{"formula": "triclinic C1 Ge5 Si4 Sn2", "sg": "P1", "case": "neutral V(Ge) (site 2 of 5), 24-atom supercell, elemental reference states", "xc": "r²SCAN", "remark": "doubtful", "formation energy E_f [eV]": 1.63}
{"formula": "CaHfO2F2", "sg": "R3m", "case": "neutral Hf vacancy, 24-atom cell, from the pure elements", "xc": "PET-OMat-S+D3(BJ) (machine-learned potential)", "formation energy E_f [eV]": 15.55}